First-principles data

Calculations on the gas-phase dissociative electron attachment e⁻ + AlMe(nPr) → AlMe + nPr⁻ with CCSD(T)//ωB97X-D3(BJ) (remark: not checked against measurements) yield a reaction threshold energy from thermochemistry at 0 K of 1.64 eV. With PBE0-D3(BJ)//ωB97X-D3(BJ), we obtain for the gas-phase dissociative ionization e⁻ + SiH(NEt2)2 → SiH(NEt2) + NEt2⁺ (rearranged) + 2 e⁻ (remark: not checked against measurements) a reaction threshold energy from thermochemistry at 0 K of 7.38 eV. With CCSD(T)//ωB97X-D3(BJ), we obtain for the gas-phase dissociative ionization e⁻ + BMe3(PH3) → BMe2(PH3)⁺ + CH3 + 2 e⁻ (remark: not checked against measurements) a reaction threshold energy from thermochemistry at 0 K of 9.11 eV. Calculations on the gas-phase dissociative ionization e⁻ + AsF2Br → AsF2 + Br⁺ + 2 e⁻ with PBE0-D3(BJ)//ωB97X-D3(BJ) (remark: not checked against measurements) yield a reaction threshold energy from thermochemistry at 0 K of 14.64 eV. Calculations on the I⁻ + GeH⁺ ion-pair channel of gas-phase GeHI under electron impact with CCSD(T)//ωB97X-D3(BJ) (remark: not checked against measurements) yield a reaction threshold energy from thermochemistry at 0 K of 7.56 eV. With CCSD(T)//ωB97X-D3(BJ), we obtain for the gas-phase dissociative ionization e⁻ + CrO2Cl(NH2) → CrO2(NH2)⁺ + Cl + 2 e⁻ (remark: not checked against measurements; some of this molecule's thresholds have a large triples correction) a reaction threshold energy from thermochemistry at 0 K of 12.58 eV. Calculations on the gas-phase dissociative electron attachment e⁻ + tBu-amd → CH3CNC(CH3)3⁻ + NtBu (parent molecule: the neutral radical of the N,N'-di-tert-butylacetamidinato ligand) with ωB97M-V//ωB97X-D3(BJ) (remark: not checked against measurements) yield a reaction threshold energy from thermochemistry at 0 K of 2.49 eV. Calculations on the gas-phase ion-pair formation e⁻ + SnMeCl → SnMe⁺ + Cl⁻ + e⁻ with CCSD(T)//ωB97X-D3(BJ) (remark: not checked against measurements) yield a reaction threshold energy from thermochemistry at 0 K of 7.22 eV.